Calculated properties

At the HSE06 hybrid DFT level, W5O12 (P213) shows a total magnetic moment per atom of 0.0 Bohr magnetons per atom. At the r2SCAN+rVV10 level, Cu4SnTe4 (P2/m) shows a mean atomic volume of 25 A^3/atom. According to r2SCAN+rVV10, HfAl$_2$S$_5$ (I4$_1$/amd) has a calculated bandgap of 1.0 eV. According to r2SCAN meta-GGA, Cu2GeMoO6 (Ima2) has a crystal density of 4.93 g/cm³ and an E$_{coh}$ of 4.92 eV per atom.